Simulation summary

1. wurtzite GaN in P63mc, Cd on Ga's site next to a vacancy of N, charge +1, spin 1/2, about Cs symmetry, nucleus: Ga with 4 N at 1.93 to 1.99 Å, 6.23 Å from the atom with the most spin, mean of 2 alike: DD-PBE0 on HSE06 geometries (remark: this charge is never the stable one; rough, as it's sensitive to the k-mesh; the isotropic part lacks core polarization) isotropic hyperfine parameter a(⁶⁹Ga) 23.4 MHz, axial hyperfine coupling constant b of ⁶⁹Ga (with A∥ = a + 2b) 1.47 MHz
2. 4H-carborundum, O substitutional on C next to a Ga substitutional on Si, 4H polytype, charge 0, spin 1/2, on the hexagonal site of Si and the quasi-cubic site of C, about C1 symmetry, nucleus: Ga with 3 C at 1.96 Å and 1 O at 2.15 Å, part of the defect, 3.37 Å from the atom with the most spin: r2SCAN on HSE06 geometries (remark: the isotropic part lacks core polarization; in a test radical the isotropic part was over 25% off the all-electron value) isotropic hyperfine parameter a(⁶⁹Ga) 38.8 MHz, axial hyperfine coupling constant b of ⁶⁹Ga (with A∥ = a + 2b) 9.24 MHz